Calculated properties

Within r2SCAN+rVV10, C12H12AuClF6N3P (No. 2) is found to have a field gradient Vzz (Au) of 20.1 ×10²¹ V/m², a field gradient's asymmetry (Au) of 0.22, a quadrupole coupling size (Au) of 266 MHz and a highest NQR line (Au) of 134 MHz. Within r²SCAN, amorphous Zr32B29Ti24Ni15 (remark: a learned potential made the glass; the density missed its lab check) is found to have a Young's modulus of 114.407 GPa, a mean coordination by solid-angle shells of 11.383 and a mean bond length by solid-angle shells of 2.729 Å. Ti5FeRh6 (Immm) was studied in r2SCAN with spin–orbit coupling, where its orbital moments (spins along b, Fe) equals 0.049 μB and its orbital moments (spins along a, Fe) equals 0.057 μB. Within r2SCAN with HSE06 band edges, Ba on Tm's site in Ba2TmNbO6 (Fm-3m) (in the growth that favours it most) (remark: further charges may be stable) is found to have a formation energy with Fermi level in mid gap of 1.41 eV.